First-principles data

ScBeCH [R3̄m] by rev-vdW-DF2 -> density 3.06 g/cm³, energy above competing phases -4 meV/atom, states at Fermi level 0.10 per eV per atom